DFT results

1. baddeleyite-type HfO2, Pb on the Hf site, charge -1, spin 1/2, about C1 symmetry, nucleus: Pb with 7 O at 2.16 to 2.46 Å, part of the defect and with the most spin: PBEsol on HSE06 geometries (remark: this charge is never the stable one; the isotropic part lacks core polarization) A_iso(²⁰⁷Pb) 37371 MHz, anisotropic ²⁰⁷Pb hyperfine constant b (A∥ = a + 2b) 22.3 MHz